t-HfO₂, Liᵢ
functional: DFT (r2SCAN)
remark: this charge state isn't settled; may be far off, from a poor partition
Bader charge of the Li atom (defect charge -1): 0.85 e

CuAu-ordered Ga₀.₅Al₀.₅As, Liᵢ, chemically ordered alloy
functional: DFT (r2SCAN)
Bader charge of the Li atom (defect charge +1): 0.87 e

α-Ga2O3 (space group R-3c), interstitial Li
functional: DFT (r2SCAN)
Bader charge of the Li atom (defect charge +1): 0.88 e

zinc-blende ZnSe (space group F-43m), interstitial Li
functional: DFT (r2SCAN)
Bader charge of the Li atom (defect charge +1): 0.87 e

α-GeTe, Liᵢ
functional: r²SCAN+rVV10
Bader charge of the Li atom (defect charge +1): 0.87 e

zinc-blende AlAs, Li_{Al}
functional: DFT (r2SCAN)
Bader charge of the Li atom (defect charge -2): 0.85 e

an adatom of Li on free-standing monolayer 2H-MoTe2
functional: hybrid DFT (HSE06)
remark: such sites, shapes and spins missed their lab check
Bader charge of the Li atom (charge 0): 0.89 e
distance from the Li atom to its nearest neighbour, Te (charge -1): 2.63 Å
height of the Li atom above the sheet's outer atomic plane (charge -1): 1.59 Å
Bader charge of the Li atom (charge -1): 0.88 e

diamond cubic Si (space group Fd3̄m), Liᵢ
functional: DFT (r2SCAN)
remark: may be far off, from a poor partition
Bader charge of the Li atom (defect charge +1): 0.85 e

cubic O₃Sc₂ (space group Ia3̄), Liᵢ
functional: DFT (r2SCAN)
Bader charge of the Li atom (defect charge +1): 0.86 e

wurtzite AlN (space group P6₃mc), Liᵢ
functional: DFT (r2SCAN)
Bader charge of the Li atom (defect charge +1): 0.84 e